With r2SCAN meta-GGA, we obtain for the (001) facet of monoclinic Ir2In5 [C2/c, #15] (7.6 Å thick film) a mean distance to the nearest neighbour of 2.732 Å, a distance between the film's outermost nuclei of 6.599 Å and a shortest distance between two atoms of 2.707 Å.
Calculations on the (101) surface of tetragonal scheelite BiVO4 [I41/a] (4.7 Å film) with r2SCAN meta-GGA yield a mean distance to the nearest neighbour of 1.773 Å, a distance between the film's outermost nuclei of 3.800 Å and a shortest distance between two atoms of 1.641 Å.
Calculations on the (010) facet of orthorhombic CaMg2S3 [Immm, #71] (5.4 Å thick film) with HSE06 hybrid DFT yield a mean distance to the nearest neighbour of 2.590 Å, a distance between the film's outermost nuclei of 2.934 Å and a shortest distance between two atoms of 2.536 Å.
Calculations on the (001) facet of cubic PtN2 (platinum dinitride) [Pa-3, #205] (7.2 Å thick film) with r2SCAN meta-GGA yield a mean distance to the nearest neighbour of 1.509 Å, a distance between the film's outermost nuclei of 6.478 Å and a shortest distance between two atoms of 1.252 Å.
With DFT (PBEsol), we obtain for a (100) film of La2ScGe2 (about 8 Å thick (on the ordered crystal's own axes), with Y for the outermost La) a mean distance to the nearest neighbour of 2.801 Å, a height between the outermost atoms of 5.910 Å and a distance from a replaced site to the nearest atom of the rest of the film of 2.939 Å.
Calculations on the (100) facet of tetragonal CsCuF3 [P4/mbm, #127] (6.4 Å thick film) with r2SCAN meta-GGA yield a mean distance to the nearest neighbour of 2.073 Å, a distance between the film's outermost nuclei of 5.380 Å and a shortest distance between two atoms of 1.818 Å.
With r2SCAN meta-GGA, we obtain for the (11-20) facet of rhombohedral SrHfSb2 [R-3m, #166] (8.4 Å thick film) a mean distance to the nearest neighbour of 2.928 Å, a distance between the film's outermost nuclei of 6.882 Å and a shortest distance between two atoms of 2.764 Å.
Calculations on the (11-20) facet of trigonal CsScCdCl6 [P312, #149] (13.3 Å thick film) with HSE06 hybrid DFT yield a mean distance to the nearest neighbour of 2.572 Å, a distance between the film's outermost nuclei of 13.36 Å and a shortest distance between two atoms of 2.306 Å.
With HSE06 hybrid DFT, we obtain for the (11-20) facet of trigonal KCaSbI6 [P312, #149] (15.7 Å thick film) a mean distance to the nearest neighbour of 3.029 Å, a distance between the film's outermost nuclei of 14.93 Å and a shortest distance between two atoms of 2.810 Å.
With r2SCAN meta-GGA, we obtain for the (110) facet of tetragonal Ta2NbMo3 [P4/mmm, #123] (4.5 Å thick film) a mean distance to the nearest neighbour of 2.653 Å, a distance between the film's outermost nuclei of 2.156 Å and a shortest distance between two atoms of 2.647 Å.
Calculations on the (10-10) facet of hexagonal MnFeAs [P-62m, #189] (10.7 Å thick film) with r2SCAN meta-GGA yield a mean distance to the nearest neighbour of 2.422 Å, a distance between the film's outermost nuclei of 9.655 Å and a shortest distance between two atoms of 2.331 Å.
Calculations on the (100) surface of V4Cr5 [I4/mmm] (8.6 Å film) with r2SCAN meta-GGA yield a mean distance to the nearest neighbour of 2.383 Å, a distance between the film's outermost nuclei of 7.097 Å and a shortest distance between two atoms of 2.148 Å.
With HSE06 hybrid DFT, we obtain for the (11-20) facet of trigonal CaMg2AsSb [P3m1, #156] (13.5 Å thick film) a mean distance to the nearest neighbour of 2.760 Å, a distance between the film's outermost nuclei of 11.90 Å and a shortest distance between two atoms of 2.608 Å.
With r2SCAN meta-GGA, we obtain for the (11-20) facet of trigonal ZnIr2Sn2 [P-3m1, #164] (8.7 Å thick film) a mean distance to the nearest neighbour of 2.641 Å, a distance between the film's outermost nuclei of 6.772 Å and a shortest distance between two atoms of 2.576 Å.
With DFT (PBEsol), we obtain for the (001) surface of Ca2Ni [Cmcm] (6.0 Å film) a mean distance to the nearest neighbour of 2.574 Å, a distance between the film's outermost nuclei of 5.729 Å and a shortest distance between two atoms of 2.306 Å.
Calculations on the (110) surface of CaPb [P4/mmm] (15.1 Å film) with r2SCAN meta-GGA yield a mean distance to the nearest neighbour of 3.372 Å, a distance between the film's outermost nuclei of 12.89 Å and a shortest distance between two atoms of 3.351 Å.